Calculated properties

Formula & System & Theory & Remark & Result \\
\hline
amorphous Ga-Zn oxide (Ga:Zn = 1:5) & Zn atom (neighbours O at 1.99, 2.06, 2.13 and 2.19 Å; H at 1.79 Å; nearest metal Zn at 2.86 Å; 1.79 Å from the defect) at interstitial H (charge 0; as H on metal; nearest metals Zn at 1.7 Å, Zn at 1.8 Å, Zn at 2.4 Å, Zn at 2.7 Å and Zn at 3.4 Å) & LAK on r2SCAN geometries & a learned potential made the glass; the structure isn't a minimum in HSE06; this form is never the stable one in HSE06 & s-like net spin within the atom's PAW radius -0.001 electrons; p-orbital spin population in the atom's PAW sphere 0.004 electrons; spin-up minus spin-down d occupation in the atom's PAW sphere 0.035 electrons \\
amorphous InGaZnO_x (In/Ga/Zn molar ratio 10/1/1) & O atom (neighbours Ga at 1.91 Å (which has 3 O), Zn at 2.00 Å (5 O), In at 2.17 Å (5 O), In at 2.33 Å (5 O); 3.26 Å from the defect) at an O vacancy (charge +1; the missing O was bonded to 2 In and 1 Ga; nearest metals Ga at 2.0 Å, In at 2.3 Å, In at 2.7 Å, Zn at 3.6 Å and Ga at 3.8 Å) & LAK on r2SCAN geometries & a learned potential made the glass; this form is never the stable one in HSE06 & s-like net spin within the atom's PAW radius 0.005 electrons; p-orbital spin population in the atom's PAW sphere 0.031 electrons \\
amorphous InGaZnO_x (In/Ga/Zn molar ratio 2/3/1) & O atom (neighbours Ga at 1.84 Å (which has 4 O), Ga at 1.90 Å (5 O), Ga at 2.16 Å (4 O), Ga at 2.25 Å (5 O); 2.34 Å from the defect) at an O vacancy (charge +1; the missing O was bonded to 1 In, 2 Ga and 1 Zn; nearest metals Ga at 1.8 Å, Ga at 2.3 Å, In at 2.3 Å, Zn at 2.8 Å and Ga at 3.4 Å) & LAK on r2SCAN geometries & a learned potential made the glass; this form is never the stable one in HSE06 & s-like net spin within the atom's PAW radius 0.006 electrons; p-orbital spin population in the atom's PAW sphere 0.048 electrons \\
amorphous In-Ga-O with In:Ga = 1:5 & In atom (neighbours O at 2.08, 2.08, 2.09, 2.17 and 2.19 Å; nearest metal Ga at 3.23 Å; 5.86 Å from the defect) at an O vacancy holding one H (charge 0; as H on metal; the missing O was bonded to 1 In and 2 Ga; nearest metals Ga at 1.8 Å, In at 2.1 Å, Ga at 2.7 Å, Ga at 3.5 Å and Ga at 3.6 Å) & LAK on r2SCAN geometries & a learned potential made the glass; it may ionize in a larger cell; this form is never the stable one in HSE06 & s-like net spin within the atom's PAW radius 0.006 electrons; p-orbital spin population in the atom's PAW sphere 0.001 electrons; spin-up minus spin-down d occupation in the atom's PAW sphere 0.000 electrons \\
amorphous InGaZnO4 (cooled at 270 K/ps) & Zn atom (neighbours O at 1.88, 2.02, 2.04 and 2.13 Å; H at 1.70 Å; nearest metal Zn at 2.71 Å; 1.7 Å from the defect) at interstitial H (charge 0; as H on metal; nearest metals Zn at 1.7 Å, Zn at 1.7 Å, Zn at 2.6 Å, Zn at 2.7 Å and Zn at 3.0 Å) & HSE06 on r2SCAN geometries & a learned potential made the glass; this form is never the stable one in HSE06 & s-like net spin within the atom's PAW radius -0.006 electrons; p-orbital spin population in the atom's PAW sphere -0.002 electrons; spin-up minus spin-down d occupation in the atom's PAW sphere 0.064 electrons \\
amorphous In-Zn oxide (In:Zn = 5:1) & O atom (neighbours Zn at 1.90 Å (which has 4 O), Zn at 2.03 Å (4 O), Zn at 2.05 Å (4 O), In at 2.23 Å (6 O); 2.38 Å from the defect) at interstitial H (charge 0; as H on metal; nearest metals Zn at 1.9 Å, Zn at 2.8 Å, Zn at 3.0 Å, In at 3.0 Å and In at 3.1 Å) & r2SCAN & a learned potential made the glass; this form is never the stable one in HSE06 & s-like net spin within the atom's PAW radius 0.005 electrons; p-orbital spin population in the atom's PAW sphere 0.081 electrons \\
amorphous In-Ga-O with In:Ga = 1:2 & In atom (neighbours O at 2.09, 2.15, 2.18 and 2.20 Å; nearest metal Ga at 3.23 Å; 1.9 Å from the defect) with the most spin in its sphere at an O vacancy (charge +1; the missing O was bonded to 1 In and 2 Ga; nearest metals In at 1.9 Å, Ga at 1.9 Å, Ga at 2.3 Å, Ga at 3.1 Å and Ga at 3.7 Å) & LAK on r2SCAN geometries & a learned potential made the glass; this form is never the stable one in HSE06 & s-like net spin within the atom's PAW radius 0.073 electrons; p-orbital spin population in the atom's PAW sphere 0.057 electrons; spin-up minus spin-down d occupation in the atom's PAW sphere 0.013 electrons \\
amorphous InGaZnO_x (In/Ga/Zn molar ratio 1/1/2) & Zn atom (neighbours O at 1.90, 1.93 and 1.98 Å; nearest metal Ga at 3.08 Å; 2.06 Å from the defect) at an O vacancy (charge +1; the missing O was bonded to 1 Ga and 3 Zn; nearest metals Ga at 1.6 Å, Zn at 2.0 Å, Zn at 2.1 Å, Zn at 2.3 Å and Zn at 3.3 Å) & r2SCAN & a learned potential made the glass; this form is never the stable one in HSE06 & s-like net spin within the atom's PAW radius 0.007 electrons; p-orbital spin population in the atom's PAW sphere 0.016 electrons; spin-up minus spin-down d occupation in the atom's PAW sphere 0.010 electrons \\
amorphous In-Ga-Zn oxide (In:Ga:Zn = 1:1:4) & Ga atom (neighbours O at 1.82, 1.84 and 1.92 Å; nearest metal Zn at 2.62 Å; 2.21 Å from the defect) with the most spin in its sphere at an O vacancy holding one H (charge 0; as H on metal; the missing O was bonded to 2 Ga and 2 Zn; nearest metals Zn at 1.4 Å, Ga at 1.9 Å, Ga at 2.3 Å, Zn at 2.6 Å and Zn at 3.0 Å) & LAK on r2SCAN geometries & a learned potential made the glass; this form is never the stable one in HSE06 & s-like net spin within the atom's PAW radius 0.065 electrons; p-orbital spin population in the atom's PAW sphere 0.088 electrons; spin-up minus spin-down d occupation in the atom's PAW sphere 0.013 electrons \\
amorphous In-Zn-O with In:Zn = 1:2 & O atom (neighbours Zn at 1.91 Å (which has 4 O), Zn at 2.00 Å (4 O), In at 2.21 Å (6 O), In at 2.48 Å (7 O); 2.75 Å from the defect) with the most spin in its sphere at interstitial H (charge 0; as H on metal; nearest metals Zn at 1.7 Å, Zn at 1.8 Å, Zn at 2.9 Å, In at 3.1 Å and Zn at 3.2 Å) & r2SCAN & a learned potential made the glass; this form is never the stable one in HSE06 & s-like net spin within the atom's PAW radius 0.004 electrons; p-orbital spin population in the atom's PAW sphere 0.162 electrons \\
amorphous Ga-Zn-O with Ga:Zn = 1:1 & Ga atom (neighbours O at 1.84, 1.85, 1.87 and 1.89 Å; nearest metal Ga at 3.02 Å; 4.6 Å from the defect) at an O vacancy (charge +1; the missing O was bonded to 1 Ga and 2 Zn; nearest metals Ga at 1.6 Å, Zn at 1.9 Å, Zn at 1.9 Å, Zn at 3.4 Å and Zn at 3.5 Å) & LAK on r2SCAN geometries & a learned potential made the glass; this form is never the stable one in HSE06 & s-like net spin within the atom's PAW radius 0.004 electrons; p-orbital spin population in the atom's PAW sphere 0.003 electrons; spin-up minus spin-down d occupation in the atom's PAW sphere 0.001 electrons \\
amorphous In-Ga-O with In:Ga = 1:1 & In atom (neighbours O at 2.07, 2.10, 2.10, 2.29, 2.32 and 2.55 Å; nearest metal Ga at 3.18 Å; 4.02 Å from the defect) at an O vacancy (charge +1; the missing O was bonded to 3 Ga; nearest metals Ga at 1.8 Å, Ga at 2.0 Å, Ga at 2.5 Å, In at 3.4 Å and Ga at 3.9 Å) & LAK on r2SCAN geometries & a learned potential made the glass; it may ionize in a larger cell; this form is never the stable one in HSE06 & s-like net spin within the atom's PAW radius 0.005 electrons; p-orbital spin population in the atom's PAW sphere 0.004 electrons; spin-up minus spin-down d occupation in the atom's PAW sphere 0.001 electrons \\